Computed values

| formula | symmetry | functional | remark | result |
|---|---|---|---|---|
| NpPt2Si2 | P4/nmm | r²SCAN | the magnetic order is undecided | net moment 0.00 μB per atom |
| Ca3Ni9Zn4Al2 | Cmmm | r²SCAN | - | volume 14.7 Å³ per atom |